Computed values

* Ca3Cu4Ge4(100) surface (space group Immm, #71): r2SCAN adsorption energy of whole NH3 in r2SCAN -0.88 eV